First-principles data

With vdW-DF2, we obtain for LaAuGa2 in R-3m a frequency of the lowest Γ-point optical mode (negative values denote imaginary frequencies) of 39.85 cm-1. Calculations on MnCo2Pb in Fm-3m with DFT-PBEsol yield a frequency of the lowest Γ-point optical mode (negative values denote imaginary frequencies) of 179.8 cm-1. Calculations on Cs2HgSe in Fm-3m with DFT-PBEsol yield a frequency of the lowest Γ-point optical mode (negative values denote imaginary frequencies) of 38.10 cm-1, an ε∞ (isotropic average) of 6.724, a mean long-wavelength refractive index of 2.593 and a double refraction (ne − no) of 0.000. With DFT-PBEsol, we obtain for ordered In0.5Al0.5P in I-42d a frequency of the lowest Γ-point optical mode (negative values denote imaginary frequencies) of 79.07 cm-1. With DFT-PBEsol, we obtain for MgPb3S2Se2 in R3m a frequency of the lowest Γ-point optical mode (negative values denote imaginary frequencies) of 40.21 cm-1. With DFT-PBEsol, we obtain for Cd3Zn2Se4Te in Cm a frequency of the lowest Γ-point optical mode (negative values denote imaginary frequencies) of 36.35 cm-1. With PET-OMAD-S (machine-learned potential), we obtain for In3AlAs2Sb2 in P3m1 (+1% [0001] uniaxial strain) a frequency of the lowest Γ-point optical mode (negative values denote imaginary frequencies) of 29.26 cm-1. With DFT-r2SCAN, we obtain for CdZnO2 in I-42d a frequency of the lowest Γ-point optical mode (negative values denote imaginary frequencies) of 90.09 cm-1. With DFT-HSE06, we obtain for La2NiGa in P4/mmm a frequency of the lowest Γ-point optical mode (negative values denote imaginary frequencies) of 60.36 cm-1. With DFT-PBEsol, we obtain for Ga2Al2AsSb3 in Cm a frequency of the lowest Γ-point optical mode (negative values denote imaginary frequencies) of 45.48 cm-1. Calculations on BaNb2O6 in C2/m with DFT-PBEsol yield a frequency of the lowest Γ-point optical mode (negative values denote imaginary frequencies) of 84.36 cm-1, an ε∞ (isotropic average) of 4.224 and a mean long-wavelength refractive index of 2.055. With DFT-r2SCAN, we obtain for PbGe3Se2Te2 in Cm a frequency of the lowest Γ-point optical mode (negative values denote imaginary frequencies) of 47.26 cm-1. Calculations on BaHfN2 in I-42d with DFT-PBEsol yield a frequency of the lowest Γ-point optical mode (negative values denote imaginary frequencies) of 92.72 cm-1, an ε∞ (isotropic average) of 6.529, a mean long-wavelength refractive index of 2.555 and a double refraction (ne − no) of -0.126. Calculations on RbKAuBi in P21/m with DFT-PBEsol yield a frequency of the lowest Γ-point optical mode (negative values denote imaginary frequencies) of 18.41 cm-1. Calculations on AlB4N5 in R3m (+0.5% (0001) biaxial strain) with DFT-PBEsol yield a frequency of the lowest Γ-point optical mode (negative values denote imaginary frequencies) of 174.0 cm-1, a lattice thermal conductivity at room temperature, averaged over x, y and z of 189.7 W/m-K, a lattice contribution to the thermal conductivity normal to the c axis at room temperature of 248.1 W/m-K and an average lattice thermal conductivity of the isotopically pure crystal at room temperature of 228.6 W/m-K. With DFT-PBEsol, we obtain for W3Ru in Immm a frequency of the lowest Γ-point optical mode (negative values denote imaginary frequencies) of 95.61 cm-1.